Calculated properties

rhombohedral Rh3Li2 (R-3m, no. 166) / MACE-MPA-0 (machine-learned potential) (remark: without LO-TO splitting) / maximum zone-center phonon frequency (no LO-TO splitting): 381 cm⁻¹
trigonal ordered ZrSe1.2Te0.8 (P-3m1, no. 164) / rVV10 (remark: without LO-TO splitting) / maximum zone-center phonon frequency (no LO-TO splitting): 236 cm⁻¹
tetragonal HfMnGa (I4mm, no. 107) / MACE-MPA-0 (machine-learned potential) (remark: doubtful: it relaxed to a cell whose proportions differ from the given one's by over 8%; without LO-TO splitting) / maximum zone-center phonon frequency (no LO-TO splitting): 167 cm⁻¹
tetragonal Mg2GaO4 (I4/mmm, no. 139) / MACE-MPA-0 (machine-learned potential) (remark: without LO-TO splitting) / maximum zone-center phonon frequency (no LO-TO splitting): 705 cm⁻¹
orthorhombic Nb2VReS8 (Imm2, no. 44) / r2SCAN+D3(BJ) (remark: without LO-TO splitting) / maximum zone-center phonon frequency (no LO-TO splitting): 452 cm⁻¹
orthorhombic Co3Cu3Sn2 (Pmmm, no. 47) / PET-OMat-S (machine-learned potential) (remark: without LO-TO splitting) / maximum zone-center phonon frequency (no LO-TO splitting): 228 cm⁻¹
rhombohedral Mg2LaTaO6 (R-3, no. 148) / DFT (PBEsol) (remark: without LO-TO splitting) / maximum zone-center phonon frequency (no LO-TO splitting): 763 cm⁻¹
hexagonal DyCu3B2 (P6/mmm, no. 191) / PET-OMat-S (machine-learned potential) (remark: without LO-TO splitting) / maximum zone-center phonon frequency (no LO-TO splitting): 406 cm⁻¹
trigonal MgZn5Se6 (P3m1, no. 156), on the lattice of MgZn5S6 / DFT (PBEsol) (remark: without LO-TO splitting) / maximum zone-center phonon frequency (no LO-TO splitting): 403 cm⁻¹
tetragonal Ag2FeCuSb2O8 (P-4, no. 81) / PET-OMat-S (machine-learned potential) (remark: doubtful: it relaxed to a cell whose proportions differ from the given one's by over 8%; without LO-TO splitting) / maximum zone-center phonon frequency (no LO-TO splitting): 679 cm⁻¹
Ba2YAgO4 (P4/mmm) / DFT (PBEsol) (remark: without LO-TO splitting) / maximum zone-center phonon frequency (no LO-TO splitting): 642 cm⁻¹
trigonal Mg4Zn2STe5 (P3m1, no. 156) / PET-MAD-S 1.6 (machine-learned potential) (remark: without LO-TO splitting) / maximum zone-center phonon frequency (no LO-TO splitting): 282 cm⁻¹
C10H6O6 (C2/c) / r2SCAN+D3(BJ) (remark: without LO-TO splitting) / maximum zone-center phonon frequency (no LO-TO splitting): 3296 cm⁻¹
monoclinic Ag2ZnSnSe2Te2 (C2, no. 5) / PET-OMat-S (machine-learned potential) (remark: without LO-TO splitting) / maximum zone-center phonon frequency (no LO-TO splitting): 199 cm⁻¹
trigonal Ca2YS3 (P-3m1, no. 164) / DFT (PBEsol) (remark: without LO-TO splitting) / maximum zone-center phonon frequency (no LO-TO splitting): 307 cm⁻¹
hexagonal strontium digallide (P6/mmm, no. 191), +4.5% uniaxial strain along [1-100] / r2SCAN meta-GGA (remark: without LO-TO splitting) / maximum zone-center phonon frequency (no LO-TO splitting): 212 cm⁻¹
orthorhombic TaV2C (Cmcm, no. 63) / MACE-MPA-0 (machine-learned potential) (remark: without LO-TO splitting) / maximum zone-center phonon frequency (no LO-TO splitting): 372 cm⁻¹
rhombohedral In2PbFeCl6 (R-3, no. 148) / MACE-MPA-0 (machine-learned potential) (remark: without LO-TO splitting) / maximum zone-center phonon frequency (no LO-TO splitting): 242 cm⁻¹
trigonal ordered LiNbSe1.5S0.5 (P3m1, no. 156) / DFT (PBEsol) (remark: without LO-TO splitting) / maximum zone-center phonon frequency (no LO-TO splitting): 425 cm⁻¹
rhombohedral AgTi4 (R-3m, no. 166) / MACE-MPA-0 (machine-learned potential) (remark: without LO-TO splitting) / maximum zone-center phonon frequency (no LO-TO splitting): 215 cm⁻¹
tetragonal Co2AuSn (P4/mmm, no. 123), +1% biaxial strain in the (100) plane / PET-OMat-S (machine-learned potential) (remark: without LO-TO splitting) / maximum zone-center phonon frequency (no LO-TO splitting): 217 cm⁻¹
YHfGe (P4/nmm) / MACE-MPA-0 (machine-learned potential) (remark: without LO-TO splitting) / maximum zone-center phonon frequency (no LO-TO splitting): 160 cm⁻¹
rhombohedral FrCrTe2 (R-3m, no. 166) / DFT (PBEsol) (remark: without LO-TO splitting) / maximum zone-center phonon frequency (no LO-TO splitting): 214 cm⁻¹
Nb4GaTe8 (F-43m) / MACE-MPA-0 (machine-learned potential) (remark: without LO-TO splitting) / maximum zone-center phonon frequency (no LO-TO splitting): 204 cm⁻¹
tetragonal Mn2FeZnC (P4/mmm, no. 123) / DFT (PBEsol) (remark: without LO-TO splitting) / maximum zone-center phonon frequency (no LO-TO splitting): 767 cm⁻¹
rhombohedral Ga5N4Sb (R3m, no. 160) / PET-MAD-S 1.6 (machine-learned potential) (remark: without LO-TO splitting) / maximum zone-center phonon frequency (no LO-TO splitting): 696 cm⁻¹
hexagonal AlB5N4P2 (P-6m2, no. 187) / rVV10 (remark: without LO-TO splitting) / maximum zone-center phonon frequency (no LO-TO splitting): 1194 cm⁻¹
tetragonal CdFeRh4Al2 (P4/mmm, no. 123) / MACE-MPA-0 (machine-learned potential) (remark: without LO-TO splitting) / maximum zone-center phonon frequency (no LO-TO splitting): 296 cm⁻¹
hexagonal ZrAgGa (P-62m, no. 189) / PET-MAD-S 1.6 (machine-learned potential) (remark: without LO-TO splitting) / maximum zone-center phonon frequency (no LO-TO splitting): 202 cm⁻¹
trigonal Cd2ZnS2Te (P3m1, no. 156) / DFT (PBEsol) (remark: without LO-TO splitting) / maximum zone-center phonon frequency (no LO-TO splitting): 296 cm⁻¹
orthorhombic ordered LaAgAl0.5In0.5Ga2 (Pmm2, no. 25) / MACE-MPA-0 (machine-learned potential) (remark: without LO-TO splitting) / maximum zone-center phonon frequency (no LO-TO splitting): 252 cm⁻¹
SrCaMgAl7 (P-4m2) / PET-OMat-S (machine-learned potential) (remark: without LO-TO splitting) / maximum zone-center phonon frequency (no LO-TO splitting): 375 cm⁻¹